Calculated properties

Crystal; Case; Method; Remark; Lower limit of log10 of the uptake rate on oxidised Mo over that on HfO2 at 250 °C; Lower limit of log10 of the uptake rate on oxidised Mo over that on HfO2 at 400 °C; Lower limit of log10 of the uptake rate on oxidised Mo over that on HfO2 at 550 °C; Upper limit of lg(R_Mo,ox/R_HfO2) at T = 250 °C; Upper limit of lg(R_Mo,ox/R_HfO2) at T = 400 °C; Upper limit of lg(R_Mo,ox/R_HfO2) at T = 550 °C
amorphous MoO3 with 4.1 OH per nm² (a model of molybdenum's native oxide) versus amorphous HfO2 with 6.7 OH per nm²; initial uptake of MoO2Cl2 with no inhibitor, precursor at 10 Pa; transition-state theory on optB88-vdW//r²SCAN+rVV10 (no better than guessing on published processes); "r2SCAN+rVV10 missed its lab check on sticking probabilities; first steps on ideal surfaces, not a film's selectivity; one patch of a glass that a learned potential made; the limits are for a further step that takes 1 s or no time; this approach missed its lab check on selectivity; uptake on oxidised Mo is rough"; -5.5; -5.2; -4.9; -1.3; -2.0; -2.3